Computed values

Q: What does DD-PBE0 on HSE06 geometries give for Mg on the Ge site (Mg(Ge)) in hexagonal GeO₂ (charge +2, spin 2, about C1 symmetry, nucleus: Ge with 4 O at 1.72 to 1.82 Å, 4.24 Å from the atom with the most spin) (remark: a lower, rearranged state exists; the ground state is unsure; the isotropic part lacks core polarization)?
A: The isotropic ⁷³Ge hyperfine constant is 4.19 MHz and the anisotropic ⁷³Ge hyperfine coupling constant b (A∥ = a + 2b) is 0.11 MHz.